| compound | space group | system | functional | remark | result | experiment |
|---|---|---|---|---|---|---|
| TiCu2 | P6/mmm | (10-10) surface, 10.9 Å film | DFT (PBEsol) | - | average DOS within approximately ±0.2 eV of the Fermi level 0.811 states/eV per atom | - |
| ScMnPt2 | I4/mmm | (100) surface, 4.1 Å film | r²SCAN+rVV10 | - | average DOS within approximately ±0.2 eV of the Fermi level 0.468 states/eV per atom; spin polarisation near the Fermi level -15.83 %; maximum local spin moment 4.454 μ_B | - |
| FePd3 | No. 166 | - | r2SCAN meta-GGA | - | average DOS within approximately ±0.2 eV of the Fermi level 0.745 states/eV per atom; mean Fermi velocity ⟨vF⟩ 4.318 10⁵ m/s; spin polarisation near the Fermi level -52.20 %; maximum local spin moment 3.330 μ_B | FePd3 (phase not stated): ordered moment 3 μB (for Fe) |
| Co2Hf2Ir | - | (100) surface slab, thickness ≈ 10 Å, indices referred to the ordered cell, Fe substituted for the outermost Co | r2SCAN meta-GGA | - | average DOS within approximately ±0.2 eV of the Fermi level 0.786 states/eV per atom; spin polarisation near the Fermi level -12.83 %; maximum local spin moment 2.979 μ_B | - |
| CsCl-type LuCd | Pm-3m | (110) surface, 7.7 Å film | r2SCAN meta-GGA | - | average DOS within approximately ±0.2 eV of the Fermi level 0.867 states/eV per atom | - |
| ordered PdGe0.5Si0.5 | No. 4 | (1 0 0)-oriented surface, 4.9 Å thick | r²SCAN+rVV10 | - | average DOS within approximately ±0.2 eV of the Fermi level 0.297 states/eV per atom | - |
| RhAuIn4 | P4/mmm | (101) surface, 11.1 Å film | BEEF-vdW | - | average DOS within approximately ±0.2 eV of the Fermi level 0.550 states/eV per atom | - |
| tantalum arsenide | No. 194 | (10-10)-oriented surface, 11.6 Å thick | DFT (PBEsol) | - | average DOS within approximately ±0.2 eV of the Fermi level 0.586 states/eV per atom | - |
| Mo5Pt4 | No. 139 | - | DFT (PBEsol) | - | average DOS within approximately ±0.2 eV of the Fermi level 0.790 states/eV per atom; G_VRH 122.9 GPa; E_VRH 322.8 GPa; elastic stiffness constant C11 472.6 GPa; elastic stiffness constant C12 136.4 GPa; elastic stiffness constant C13 244.9 GPa | - |
| LaZr2Sn | Cmcm | (001) surface, 8.8 Å film | AM05 | - | average DOS within approximately ±0.2 eV of the Fermi level 1.339 states/eV per atom | - |
| Ga3PtSr | No. 107 | - | r²SCAN+SOC | - | average DOS within approximately ±0.2 eV of the Fermi level 0.400 states/eV per atom | - |
| Mo2C | R-3m | - | r2SCAN meta-GGA | - | average DOS within approximately ±0.2 eV of the Fermi level 0.520 states/eV per atom; mean Fermi velocity ⟨vF⟩ 5.584 10⁵ m/s | - |
| Co2La2Mg | No. 12 | - | rMS-RPBEl | - | average DOS within approximately ±0.2 eV of the Fermi level 0.657 states/eV per atom | - |
| NbReS4 | No. 2 | 2D sheet, 2-layer-thick film | r2SCAN meta-GGA | - | average DOS within approximately ±0.2 eV of the Fermi level 0.269 states/eV per atom | - |
| AuCuGe2La | No. 119 | (1 0 0)-oriented surface, 8.5 Å thick | r²SCAN+rVV10+SOC | - | average DOS within approximately ±0.2 eV of the Fermi level 0.414 states/eV per atom | - |
| PdPt4Ru | No. 123 | - | DFT (PBEsol) | - | average DOS within approximately ±0.2 eV of the Fermi level 1.368 states/eV per atom; G_VRH 104.1 GPa; E_VRH 278.1 GPa; elastic stiffness constant C11 449.6 GPa; elastic stiffness constant C12 182.7 GPa; elastic stiffness constant C13 224.3 GPa | - |
| CaInLaZn | No. 216 | (1 1 0)-oriented surface, 8.0 Å thick | DFT-LDA | doubtful | average DOS within approximately ±0.2 eV of the Fermi level 0.667 states/eV per atom | - |
| Cr2Mn3V4 | No. 164 | (10-11)-oriented surface, 12.6 Å thick | WC | - | average DOS within approximately ±0.2 eV of the Fermi level 0.860 states/eV per atom | - |
| Au2CaCuIn3Y2 | No. 38 | (1 1 0)-oriented surface, 7.1 Å thick | HISS | doubtful | average DOS within approximately ±0.2 eV of the Fermi level 0.418 states/eV per atom | - |
| ScRh4Ga3 | R-3m | (10-10) surface, 5.0 Å film | r2SCAN meta-GGA | - | average DOS within approximately ±0.2 eV of the Fermi level 0.564 states/eV per atom | - |
| C3NbTaTi2 | No. 160 | - | BLYP | - | average DOS within approximately ±0.2 eV of the Fermi level 0.546 states/eV per atom | - |
| CuGaV2 | No. 11 | - | HSE06 hybrid DFT | - | average DOS within approximately ±0.2 eV of the Fermi level 0.318 states/eV per atom | - |
| BiHfTi | No. 62 | (1 0 0)-oriented surface, 10.9 Å thick | HSE06 hybrid DFT | - | average DOS within approximately ±0.2 eV of the Fermi level 0.540 states/eV per atom | - |
| inverse Heusler Fe2CoSi | F-43m | (110) surface, 7.8 Å film | optB88-vdW | doubtful | average DOS within approximately ±0.2 eV of the Fermi level 0.717 states/eV per atom; spin polarisation near the Fermi level -20.84 % | - |
| CoRuScZr | No. 99 | (1 1 0)-oriented surface, 4.5 Å thick | DFT (PBEsol) | - | average DOS within approximately ±0.2 eV of the Fermi level 0.848 states/eV per atom | - |
| Sb3Ti5 | No. 140 | (1 0 1)-oriented surface, 12.0 Å thick | DFT-LDA | - | average DOS within approximately ±0.2 eV of the Fermi level 1.097 states/eV per atom | - |
| calcium iridate | No. 148 | (0001)-oriented surface, 19.4 Å thick | r2SCAN meta-GGA | - | average DOS within approximately ±0.2 eV of the Fermi level 0.254 states/eV per atom; spin polarisation near the Fermi level -90.95 %; maximum local spin moment 0.548 μ_B | - |
| Ba2Zn | I4/mmm | (110) surface, 11.5 Å film | r²SCAN+SOC | - | average DOS within approximately ±0.2 eV of the Fermi level 0.995 states/eV per atom | - |
| ordered TiTa0.5Nb0.5C2 | No. 99 | (1 1 0)-oriented surface, 8.8 Å thick | GAM | - | average DOS within approximately ±0.2 eV of the Fermi level 0.218 states/eV per atom | - |
| Rh5SrY4 | No. 123 | (1 1 0)-oriented surface, 9.6 Å thick | r2SCAN meta-GGA | doubtful | average DOS within approximately ±0.2 eV of the Fermi level 0.599 states/eV per atom | - |
| Ti3Ni3GeSi2 | P-62m | - | r2SCAN meta-GGA | - | average DOS within approximately ±0.2 eV of the Fermi level 0.557 states/eV per atom | - |
| Ge3Ti2Zn | No. 38 | (1 1 0)-oriented surface, 7.7 Å thick | BEEF-vdW | - | average DOS within approximately ±0.2 eV of the Fermi level 0.577 states/eV per atom | - |